Crystal & Space group & Theory & Remark & Result \\
\hline
calcium metatantalate (CaTa₂O₆) & Pnma, No. 62 & DFT-r2SCAN & - & elastic constant C11 276 GPa; elastic constant C12 44.6 GPa; elastic constant C13 107 GPa; elastic constant C22 373 GPa; elastic constant C23 58.3 GPa; elastic constant C33 216 GPa \\
C₇H₉AgF₄O₄S₂ & P-1, No. 2 & r2SCAN+rVV10 & - & elastic constant C44 5.0 GPa; elastic constant C55 12.0 GPa; elastic constant C66 5.3 GPa; elastic constant C14 -1.1 GPa; elastic constant C15 5.3 GPa; elastic constant C16 -1.5 GPa \\
Co2Si & Pnma & DFT-r2SCAN & - & elastic constant C44 145 GPa; elastic constant C55 88.3 GPa; elastic constant C66 129 GPa \\
Nb₆Ni₁₆Ge₇ & Fm-3m, No. 225 & DFT-r2SCAN & - & elastic constant C11 344 GPa; elastic constant C12 155 GPa; elastic constant C44 98.2 GPa \\
CaAu₆Ga₄ & P-6, No. 174 & DFT-r2SCAN & elastically unstable & elastic constant C11 125 GPa; elastic constant C12 91.5 GPa; elastic constant C13 58.2 GPa; elastic constant C33 117 GPa; elastic constant C44 -7.7 GPa \\
NaUI₆ & C2, No. 5 & r2SCAN+U & - & elastic constant C46 0.8 GPa \\
Y₂InSbO₇ & Imma, No. 74 & DFT-r2SCAN & - & elastic constant C11 281 GPa; elastic constant C12 123 GPa; elastic constant C13 99.9 GPa; elastic constant C22 331 GPa; elastic constant C23 120 GPa; elastic constant C33 309 GPa \\
CrIr₅ & Cmmm, No. 65 & DFT-r2SCAN & - & elastic constant C11 554 GPa; elastic constant C12 211 GPa; elastic constant C13 224 GPa; elastic constant C22 543 GPa; elastic constant C23 208 GPa; elastic constant C33 558 GPa \\